Computed values

formula & space group & functional & result \\
\hline
YAgIn$_5$ & P4/mmm & r2SCAN & number of electrons in occupied 4d states per Y atom 2.3; centre of gravity of the occupied Y 4d states with respect to the Fermi energy -2.50 eV; number of electrons in occupied 4d states per Ag atom 9.7; centre of gravity of the occupied Ag 4d states with respect to the Fermi energy -5.79 eV; number of electrons in occupied 5s states per In atom 1.2; centre of gravity of the occupied In 5s states with respect to the Fermi energy -5.66 eV \\
Ca$_2$MgAu$_3$ & P$\bar{3}$m1 & r2SCAN & ρλ product along the least favorable axis 15.8 ×10⁻¹⁶ Ω m² \\
V$_2$MoCo & P4/mmm & r2SCAN & magnetization 0.28 T; spin polarisation at the Fermi level 55 % \\
Li$_3$Ca$_2$YbPb$_3$ & P$\bar{6}$m2 & r2SCAN & nearest-neighbour bond length d(Li–Pb) 2.83 Å; nearest-neighbour bond length d(Li–Ca) 3.22 Å; nearest-neighbour bond length d(Yb–Pb) 3.27 Å \\
YSc$_2$MgO & P4/mmm & r2SCAN & nearest-neighbour bond length d(Sc–O) 2.26 Å; nearest-neighbour bond length d(Y–O) 2.39 Å; nearest-neighbour bond length d(Y–Mg) 3.20 Å \\
SrLaAu$_2$ & P4/mmm & r2SCAN & optical absorption per unit volume of a small spherical particle in water between 400 and 700 nm 37 μm²/μm³; optical absorption per unit volume of a small spherical particle in water between 700 and 1350 nm 7.1 μm²/μm³ \\
YMg$_5$Pd$_6$ & P2/m & r2SCAN & Y 4d projected DOS at the Fermi level (states/eV per Y atom) 0.74; Pd 4d projected DOS at the Fermi level (states/eV per Pd atom) 0.18 \\
Sc$_4$Pd$_7$Si$_2$ & Pbam & r2SCAN & ΔE$_f$ -0.94 eV atom⁻¹ \\